| compound | space group | case | method | remark | result |
|---|---|---|---|---|---|
| rhombohedral Li₂MgZnN₂ | R3m, no. 160 | - | r2SCANh | - | computed bandgap energy 2.6 eV |
| hexagonal Zr₄GaN₂S | P6̄m2, no. 187 | - | HSE06 | - | cell volume per atom 15 Å^3/atom |
| cubic Cs₂RbAsF₆ | Fm3̄m, no. 225 | uniaxial strain ∥ [110]: +1.6%, transverse dimensions constant | PET-MAD-S 1.6 (machine-learned potential) | - | lowest optical-branch frequency at the BZ center (negative for an imaginary mode) -67.39 cm^-1 |
| monoclinic Cu₄SiGeTe₆ | Cm, no. 8 | - | AM05 | - | density of states within about 0.4 eV of the Fermi energy 0.227 states/eV per atom |
| MgPt2Si2 | C2/m | - | r2SCAN | - | lowest optical-branch frequency at the BZ center (negative for an imaginary mode) 100.3 cm^-1 |
| monoclinic Rb₂KTlI₄ | P2/m, no. 10 | - | HSE06 | - | lattice constant a 8.923 Å; lattice parameter b 5.151 Å; c lattice constant 8.927 Å; ρ_calc 3.957 g/cc; mean nearest-neighbour (NN) spacing 3.616 Å; β angle of the conventional unit cell 109.4 ° |
| PdNi5 | P-6m2 | - | PBEsol | - | transverse wave speed cT in a polycrystalline solid 2.793 km s⁻¹; Debye temperature from elastic wave velocities 416.5 K |
| MAX-phase V₂CGa | - | - | SCAN | doubtful: it includes the strain energy of another functional's geometry | enthalpy of formation -0.6 eV per atom |
| trigonal CaScNi₂As₂ | P3̄m1, no. 164 | - | MS2 | - | density of states within about 0.2 eV of the Fermi energy 0.613 states/eV per atom |
| calcium carbide-III | C2/m, no. 12 | - | PBEsol | - | computed lowest direct bandgap 2.564 eV |
| hexagonal K₂AgAuTe₂ | P6̄m2, no. 187 | - | N12 | - | bulk modulus 27 GPa |
| tetragonal WIr₄Al₃ | P4/mmm, no. 123 | at the lattice parameters of WCu₄Al₃ | r2SCAN | - | mean nearest-neighbour (NN) spacing 2.563 Å; ⟨d⟩ from the Ir site to its 12 NNs 2.653 Å |
| orthorhombic W₂Co₃Al | Cmmm, no. 65 | under biaxial strain of -3.6% in the (001) plane, other dimensions fixed | r2SCAN | - | density of states within about 0.2 eV of the Fermi energy 0.687 states/eV per atom; strain energy 67.31 meV/atom; ⟨σ∥⟩ (tension positive) -26.27 GPa |
| orthorhombic MoAu₅ | Cmmm, no. 65 | - | EAM (force field) | not the ground state | cell volume per atom 17 Å^3/atom |
| orthorhombic Cs₂Pd₂PtSe₄ | Fmmm, no. 69 | (010)-plane biaxial strain: -1.5% | r2SCAN+D3(BJ) | - | strain energy 1.553 meV/atom; ⟨σ∥⟩ (tension positive) -0.594 GPa |
| CuGa3As2Te2 | P-4m2 | - | GW (G0W0@r2SCAN) | - | computed lowest direct bandgap 0.715 eV |